a crystal of Cu₂O with sodium doping of 10^18 per cm³, thermally annealed at 400 °C following 680 °C growth at anion share 0.2 under hydrogen at 10^−2 bar was studied in VASP (PBEsol with hybrid band edges) (remark: hydrogen from H2 or its compound with the anion, whichever gives it the lower chemical potential), where its acceptor binding energy equals 0.145 eV and its log10 of the compensating charge density in cm⁻³ equals 17.99.